Relaxed structures from a DFT study of TaAl3 (I4/mmm); D022 structure, under a constant hydrostatic tension of 2 GPa, in shear on (001) along [010]

They can include metastable forms, forms that only their symmetry keeps from distorting, and reference structures, such as a clean host or a free molecule. Many lattices were held, and may come from another functional.

The crystal (TaAl3), relaxed in r2SCAN with the lattice free, under a hydrostatic tension of 2 GPa:
{"group": "I4/mmm", "cell": {"a": 3.851, "c": 8.538}, "sites": [["Al", "2b", 0, 0, 0.5], ["Al", "4d", 0, 0.5, 0.25], ["Ta", "2a", 0, 0, 0]]}

The crystal (TaAl3), relaxed in r2SCAN with its shear strain held at 1.4% and its other strains free, under a hydrostatic tension of 2 GPa:
{"group": "C2/m", "cell": {"a": 9.319, "b": 3.85, "c": 3.851, "beta": 113.6}, "sites": [["Al", "2b", 0, 0.5, 0], ["Al", "4i", 0.25, 0.5, 0.7494], ["Ta", "2c", 0, 0, 0.5]]}

The crystal (TaAl3), relaxed in r2SCAN with its shear strain held at 3.5% and its other strains free, under a hydrostatic tension of 2 GPa:
{"group": "C2/m", "cell": {"a": 9.257, "b": 3.848, "c": 3.854, "beta": 112.59}, "sites": [["Al", "2b", 0, 0.5, 0], ["Al", "4i", 0.2499, 0.5, 0.7483], ["Ta", "2c", 0, 0, 0.5]]}

The crystal (TaAl3), relaxed in r2SCAN with its shear strain held at 7% and its other strains free, under a hydrostatic tension of 2 GPa:
{"group": "C2/m", "cell": {"a": 9.176, "b": 3.84, "c": 3.863, "beta": 110.85}, "sites": [["Al", "2b", 0, 0.5, 0], ["Al", "4i", 0.2497, 0.5, 0.7465], ["Ta", "2c", 0, 0, 0.5]]}

The crystal (TaAl3), relaxed in r2SCAN with its shear strain held at 10.5% and its other strains free, under a hydrostatic tension of 2 GPa:
{"group": "C2/m", "cell": {"a": 9.121, "b": 3.826, "c": 3.879, "beta": 109.09}, "sites": [["Al", "2b", 0, 0.5, 0], ["Al", "4i", 0.2493, 0.5, 0.7444], ["Ta", "2c", 0, 0, 0.5]]}

The crystal (TaAl3), relaxed in r2SCAN with its shear strain held at 14% and its other strains free, under a hydrostatic tension of 2 GPa:
{"group": "C2/m", "cell": {"a": 9.092, "b": 3.809, "c": 3.9, "beta": 107.3}, "sites": [["Al", "2b", 0, 0.5, 0], ["Al", "4i", 0.2486, 0.5, 0.7418], ["Ta", "2c", 0, 0, 0.5]]}

The crystal (TaAl3), relaxed in r2SCAN with its shear strain held at 17.5% and its other strains free, under a hydrostatic tension of 2 GPa:
{"group": "C2/m", "cell": {"a": 9.086, "b": 3.787, "c": 3.926, "beta": 105.52}, "sites": [["Al", "2b", 0, 0.5, 0], ["Al", "4i", 0.2475, 0.5, 0.7388], ["Ta", "2c", 0, 0, 0.5]]}

The crystal (TaAl3), relaxed in r2SCAN with its shear strain held at 21% and its other strains free, under a hydrostatic tension of 2 GPa:
{"group": "C2/m", "cell": {"a": 9.103, "b": 3.756, "c": 3.96, "beta": 103.77}, "sites": [["Al", "2b", 0, 0.5, 0], ["Al", "4i", 0.2466, 0.5, 0.7363], ["Ta", "2c", 0, 0, 0.5]]}

The crystal (TaAl3), relaxed in r2SCAN with its shear strain held at 24.5% and its other strains free, under a hydrostatic tension of 2 GPa:
{"group": "C2/m", "cell": {"a": 9.134, "b": 3.725, "c": 3.997, "beta": 102.04}, "sites": [["Al", "2d", 0, 0.5, 0.5], ["Al", "4i", 0.2457, 0.5, 0.2337], ["Ta", "2a", 0, 0, 0]]}

The crystal (TaAl3), relaxed in r2SCAN with its shear strain held at 28% and its other strains free, under a hydrostatic tension of 2 GPa:
{"group": "C2/m", "cell": {"a": 9.185, "b": 3.696, "c": 4.032, "beta": 100.3}, "sites": [["Al", "2d", 0, 0.5, 0.5], ["Al", "4i", 0.2446, 0.5, 0.2309], ["Ta", "2a", 0, 0, 0]]}

The crystal (TaAl3), relaxed in r2SCAN with its shear strain held at 31.5% and its other strains free, under a hydrostatic tension of 2 GPa:
{"group": "C2/m", "cell": {"a": 9.242, "b": 3.654, "c": 4.082, "beta": 98.67}, "sites": [["Al", "2d", 0, 0.5, 0.5], ["Al", "4i", 0.2434, 0.5, 0.2286], ["Ta", "2a", 0, 0, 0]]}

The crystal (TaAl3), relaxed in r2SCAN with its shear strain held at 33.25% and its other strains free, under a hydrostatic tension of 2 GPa:
{"group": "C2/m", "cell": {"a": 9.275, "b": 3.626, "c": 4.113, "beta": 97.9}, "sites": [["Al", "2d", 0, 0.5, 0.5], ["Al", "4i", 0.2428, 0.5, 0.2276], ["Ta", "2a", 0, 0, 0]]}

The crystal (TaAl3), relaxed in r2SCAN with its shear strain held at 29.73% and its other strains free, under a hydrostatic tension of 2 GPa:
{"group": "C2/m", "cell": {"a": 9.209, "b": 3.675, "c": 4.059, "beta": 99.5}, "sites": [["Al", "2d", 0, 0.5, 0.5], ["Al", "4i", 0.244, 0.5, 0.2296], ["Ta", "2a", 0, 0, 0]]}

The crystal (TaAl3), relaxed in PBEsol with the lattice free, under a hydrostatic tension of 2 GPa:
{"group": "I4/mmm", "cell": {"a": 3.849, "c": 8.547}, "sites": [["Al", "2b", 0, 0, 0.5], ["Al", "4d", 0, 0.5, 0.25], ["Ta", "2a", 0, 0, 0]]}

The crystal (TaAl3), relaxed in PBEsol with its shear strain held at 1.4% and its other strains free, under a hydrostatic tension of 2 GPa:
{"group": "C2/m", "cell": {"a": 9.327, "b": 3.848, "c": 3.849, "beta": 113.57}, "sites": [["Al", "2b", 0, 0.5, 0], ["Al", "4i", 0.25, 0.5, 0.7494], ["Ta", "2c", 0, 0, 0.5]]}

The crystal (TaAl3), relaxed in PBEsol with its shear strain held at 3.5% and its other strains free, under a hydrostatic tension of 2 GPa:
{"group": "C2/m", "cell": {"a": 9.265, "b": 3.846, "c": 3.852, "beta": 112.55}, "sites": [["Al", "2b", 0, 0.5, 0], ["Al", "4i", 0.2499, 0.5, 0.7483], ["Ta", "2c", 0, 0, 0.5]]}

The crystal (TaAl3), relaxed in PBEsol with its shear strain held at 7% and its other strains free, under a hydrostatic tension of 2 GPa:
{"group": "C2/m", "cell": {"a": 9.184, "b": 3.837, "c": 3.863, "beta": 110.82}, "sites": [["Al", "2b", 0, 0.5, 0], ["Al", "4i", 0.2496, 0.5, 0.7463], ["Ta", "2c", 0, 0, 0.5]]}

The crystal (TaAl3), relaxed in PBEsol with its shear strain held at 10.5% and its other strains free, under a hydrostatic tension of 2 GPa:
{"group": "C2/m", "cell": {"a": 9.131, "b": 3.823, "c": 3.88, "beta": 109.06}, "sites": [["Al", "2b", 0, 0.5, 0], ["Al", "4i", 0.2492, 0.5, 0.7441], ["Ta", "2c", 0, 0, 0.5]]}

The crystal (TaAl3), relaxed in PBEsol with its shear strain held at 14% and its other strains free, under a hydrostatic tension of 2 GPa:
{"group": "C2/m", "cell": {"a": 9.101, "b": 3.804, "c": 3.904, "beta": 107.3}, "sites": [["Al", "2b", 0, 0.5, 0], ["Al", "4i", 0.2483, 0.5, 0.7414], ["Ta", "2c", 0, 0, 0.5]]}

The crystal (TaAl3), relaxed in PBEsol with its shear strain held at 17.5% and its other strains free, under a hydrostatic tension of 2 GPa:
{"group": "C2/m", "cell": {"a": 9.098, "b": 3.778, "c": 3.932, "beta": 105.53}, "sites": [["Al", "2b", 0, 0.5, 0], ["Al", "4i", 0.2472, 0.5, 0.7384], ["Ta", "2c", 0, 0, 0.5]]}

The crystal (TaAl3), relaxed in PBEsol with its shear strain held at 21% and its other strains free, under a hydrostatic tension of 2 GPa:
{"group": "C2/m", "cell": {"a": 9.111, "b": 3.746, "c": 3.97, "beta": 103.81}, "sites": [["Al", "2b", 0, 0.5, 0], ["Al", "4i", 0.2462, 0.5, 0.7355], ["Ta", "2c", 0, 0, 0.5]]}

The crystal (TaAl3), relaxed in PBEsol with its shear strain held at 24.5% and its other strains free, under a hydrostatic tension of 2 GPa:
{"group": "C2/m", "cell": {"a": 9.142, "b": 3.711, "c": 4.014, "beta": 102.12}, "sites": [["Al", "2d", 0, 0.5, 0.5], ["Al", "4i", 0.2451, 0.5, 0.2327], ["Ta", "2a", 0, 0, 0]]}

The crystal (TaAl3), relaxed in PBEsol with its shear strain held at 31.5% and its other strains free, under a hydrostatic tension of 2 GPa:
{"group": "C2/m", "cell": {"a": 9.247, "b": 3.614, "c": 4.124, "beta": 98.91}, "sites": [["Al", "2d", 0, 0.5, 0.5], ["Al", "4i", 0.2428, 0.5, 0.228], ["Ta", "2a", 0, 0, 0]]}

The crystal (TaAl3), relaxed in PBEsol with its shear strain held at 28% and its other strains free, under a hydrostatic tension of 2 GPa:
{"group": "C2/m", "cell": {"a": 9.188, "b": 3.673, "c": 4.058, "beta": 100.44}, "sites": [["Al", "2d", 0, 0.5, 0.5], ["Al", "4i", 0.2439, 0.5, 0.23], ["Ta", "2a", 0, 0, 0]]}

The crystal (TaAl3), relaxed in RPBE with the lattice free, under a hydrostatic tension of 2 GPa:
{"group": "I4/mmm", "cell": {"a": 3.902, "c": 8.658}, "sites": [["Al", "2b", 0, 0, 0.5], ["Al", "4d", 0, 0.5, 0.25], ["Ta", "2a", 0, 0, 0]]}

The crystal (TaAl3), relaxed in RPBE with its shear strain held at 1.4% and its other strains free, under a hydrostatic tension of 2 GPa:
{"group": "C2/m", "cell": {"a": 9.449, "b": 3.902, "c": 3.903, "beta": 113.59}, "sites": [["Al", "2b", 0, 0.5, 0], ["Al", "4i", 0.25, 0.5, 0.7493], ["Ta", "2c", 0, 0, 0.5]]}

The crystal (TaAl3), relaxed in RPBE with its shear strain held at 3.5% and its other strains free, under a hydrostatic tension of 2 GPa:
{"group": "C2/m", "cell": {"a": 9.387, "b": 3.899, "c": 3.905, "beta": 112.57}, "sites": [["Al", "2b", 0, 0.5, 0], ["Al", "4i", 0.2499, 0.5, 0.7482], ["Ta", "2c", 0, 0, 0.5]]}

The crystal (TaAl3), relaxed in RPBE with its shear strain held at 7% and its other strains free, under a hydrostatic tension of 2 GPa:
{"group": "C2/m", "cell": {"a": 9.303, "b": 3.891, "c": 3.916, "beta": 110.84}, "sites": [["Al", "2b", 0, 0.5, 0], ["Al", "4i", 0.2497, 0.5, 0.7462], ["Ta", "2c", 0, 0, 0.5]]}

The crystal (TaAl3), relaxed in RPBE with its shear strain held at 10.5% and its other strains free, under a hydrostatic tension of 2 GPa:
{"group": "C2/m", "cell": {"a": 9.251, "b": 3.876, "c": 3.934, "beta": 109.09}, "sites": [["Al", "2b", 0, 0.5, 0], ["Al", "4i", 0.2492, 0.5, 0.7438], ["Ta", "2c", 0, 0, 0.5]]}

The crystal (TaAl3), relaxed in RPBE with its shear strain held at 14% and its other strains free, under a hydrostatic tension of 2 GPa:
{"group": "C2/m", "cell": {"a": 9.22, "b": 3.856, "c": 3.962, "beta": 107.35}, "sites": [["Al", "2b", 0, 0.5, 0], ["Al", "4i", 0.2484, 0.5, 0.741], ["Ta", "2c", 0, 0, 0.5]]}

The crystal (TaAl3), relaxed in RPBE with its shear strain held at 17.5% and its other strains free, under a hydrostatic tension of 2 GPa:
{"group": "C2/m", "cell": {"a": 9.219, "b": 3.83, "c": 3.992, "beta": 105.59}, "sites": [["Al", "2b", 0, 0.5, 0], ["Al", "4i", 0.2472, 0.5, 0.7378], ["Ta", "2c", 0, 0, 0.5]]}

The crystal (TaAl3), relaxed in RPBE with its shear strain held at 21% and its other strains free, under a hydrostatic tension of 2 GPa:
{"group": "C2/m", "cell": {"a": 9.231, "b": 3.797, "c": 4.033, "beta": 103.88}, "sites": [["Al", "2b", 0, 0.5, 0], ["Al", "4i", 0.2461, 0.5, 0.7347], ["Ta", "2c", 0, 0, 0.5]]}

The crystal (TaAl3), relaxed in RPBE with its shear strain held at 24.5% and its other strains free, under a hydrostatic tension of 2 GPa:
{"group": "C2/m", "cell": {"a": 9.265, "b": 3.763, "c": 4.076, "beta": 102.18}, "sites": [["Al", "2d", 0, 0.5, 0.5], ["Al", "4i", 0.2451, 0.5, 0.2317], ["Ta", "2a", 0, 0, 0]]}

The crystal (TaAl3), relaxed in RPBE with its shear strain held at 31.5% and its other strains free, under a hydrostatic tension of 2 GPa:
{"group": "C2/m", "cell": {"a": 9.37, "b": 3.687, "c": 4.169, "beta": 98.85}, "sites": [["Al", "2d", 0, 0.5, 0.5], ["Al", "4i", 0.2424, 0.5, 0.2262], ["Ta", "2a", 0, 0, 0]]}

The crystal (TaAl3), relaxed in RPBE with its shear strain held at 28% and its other strains free, under a hydrostatic tension of 2 GPa:
{"group": "C2/m", "cell": {"a": 9.31, "b": 3.73, "c": 4.117, "beta": 100.47}, "sites": [["Al", "2d", 0, 0.5, 0.5], ["Al", "4i", 0.2438, 0.5, 0.2288], ["Ta", "2a", 0, 0, 0]]}
